Computed values

K2CsBr3 in Immm | evGW@r2SCAN | calculated Eg^dir 7.827 eV
SnZnP2 in P-4m2 | LDA (VWN) | calculated Eg^dir 0.402 eV; vs observed: SnZnP2 (chalcopyrite, I-42d): band gap 1.45 eV (300 K, direct, undoped)
Ga3BAs4 in P-4m2 | hybrid DFT (HSE06) | calculated Eg^dir 1.227 eV
Ca2SrS3 in P-3m1, keeping the SrCa2Se3 lattice | M11 | calculated Eg^dir 8.672 eV
RaMgPH in P3m1, +1% biaxial strain in the (0001) plane | HSEsol | calculated Eg^dir 2.919 eV | energy relative to the unstrained structure 1.502 meV per atom | half-trace of the in-plane stress tensor (compression negative) 1.145 GPa
ordered Mg0.5Zn0.5SiAs2 in I-4 | hybrid DFT (HSE06) | calculated Eg^dir 1.813 eV
ordered AgGe0.5Si0.5S2 in Fmm2 | DFT (r2SCAN) | calculated Eg^dir 1.463 eV
Pb3Zn2Te5 in I-4m2, keeping the Zn2Hg3Te5 lattice | hybrid DFT (HSE06) | calculated Eg^dir 0.423 eV
Ag2BaGeSSe3 in P1, -1% axial strain in the [100] direction | r2SCAN+D3(BJ) | calculated Eg^dir 0.865 eV
SnHf2SSe5 in P3m1 | HSE06+D3(BJ) | calculated Eg^dir 1.710 eV
dolomite CaMgC2O6 in R-3, +1% uniaxial strain along [0001] | hybrid DFT (HSE06) | calculated Eg^dir 7.619 eV
Ga2Mg2CaN4 in Cm | DFT (LDA) | calculated Eg^dir 1.716 eV